Crystal & System & Theory & Remark & −k$_{B}$ d ln k$_{des}$/d(1/T) of the gaseous product at 250 °C [eV] & Base-10 logarithm of the product desorption rate constant in s⁻¹ at 250 °C \\
\hline
amorphous SiO2 with 4.1 OH per nm² & reaction [C2F3O2]* + Ru(tmm)(CO)3 → [C2F3O2]Ru(tmm)(CO)2* + CO (Ru(tmm)(CO)3 = tricarbonyl(trimethylenemethane)ruthenium) at a full inhibitor layer of CF3COOH (bound by CF3COOH + OH* → C2O2F3* + H2O; 3.4 per nm²), 1.45 nm² cell, gas at 10 Pa & transition-state theory on ωB97M-V//r2SCAN+rVV10 & not checked against measurements; one patch of a glass that a learned potential made; the slab has a lower form; with estimated vibrations & 0.32 & 12.1 \\